First-principles data

crystal; space group; system; functional; remark; surface energy γ [J/m2]
UWC2; Pnma, No. 62; (001)-oriented surface, d_slab = 11.0 Å; r2SCAN+D3(BJ); -; 3.58
perovskite SrHfS3; Pnma, No. 62; (100)-oriented surface, d_slab = 10.6 Å; HSE06; -; 0.61
BiAlTe3; P21/m, No. 11; (001)-oriented surface, d_slab = 21.4 Å; HISS+SOC; doubtful: it includes the strain energy of another functional's geometry; 0.23
YTi2Rh3; P4/mmm, No. 123; (101)-oriented surface, d_slab = 8.8 Å; MACE-MPA-0 (machine-learned potential); -; 1.73
Sc3Mo4; I4/mmm; (100) surface, 7.9 Å film; MACE-MPA-0 (machine-learned potential); -; 2.03
Ni4Cu3Al; I4/mmm, No. 139; (100)-oriented surface, d_slab = 5.4 Å; SevenNet-0 (machine-learned potential); -; 1.77
ZnMoN2; P63/mmc, No. 194; (11-20)-oriented surface, d_slab = 4.3 Å; LDA; doubtful: it includes the strain energy of another functional's geometry; 2.95
HfZr5Ru4; P4/mmm; (110) surface, 9.1 Å film; PBEsol; -; 2.08